Calculated properties

rev-vdW-DF2 run on pristine (111) facet of Al, ordered monolayer of the alkyne C12H5F17 (R-C≡CH → RCC* + ½ H2, R = 1H,1H,2H,2H-perfluorodecyl), 2.9 molecules/nm², 1 per cell (remark: this kind of calculation missed its lab check; such tilts were far too large) finished: inclination of the molecular tails to the surface normal = 46 deg